Computed values

rhombohedral Al$_2$YLaO$_6$ (R32, no. 155) by DFT (PBE) → mean electron effective mass 1.33 electron masses
(110) alpha-molybdenum disilicide surface, 11.3 Å thick layer by DFT (PBEsol) → work function 4.24 eV [expt.: MoSi2 (I4/mmm): work function 4.73 eV]
rhombohedral GeSi$_4$ (R-3m, no. 166), As at the Si position (site 1 of 4), 4.17% As-doped by DFT (PBE) → computed widest gap near the Fermi level 0.558 eV, computed gap between filled and empty levels 0.000 eV [expt.: Si0.8Ge0.2 (alloy, amorphous): optical gap 1.62 eV (film, hydrogenated (a-Si1-xGex:H), glow discharge)]
hexagonal BaS (barium sulfide) (P6$_3$/mmc, no. 194) by GLLB-SC → computed band gap 4.86 eV [expt.: BaS (Fm-3m): band gap 3.78 eV]
monoclinic MgSiO$_3$ (magnesium metasilicate) (C2/m, no. 12) by rSCAN (remark: doubtful: it includes the strain energy of another functional's geometry) → formation energy -2.87 eV per atom [expt.: MgSiO3 (enstatite, Pbca): formation enthalpy -1547.8 kJ/mol (298 K)]
ScInGa2O6 (P-3m1), (10-10) surface, 11.5 Å film by DFT (PBEsol) → surface energy 1.03 J/m²
(110) 3C-silicon carbide surface, H-capped slab of thickness 20.1 Å by HSE06@PBE → ionization potential 5.64 eV
Ba2YNbO6 (Fm-3m), (110) surface, 12.0 Å film by LAK → electron affinity 2.78 eV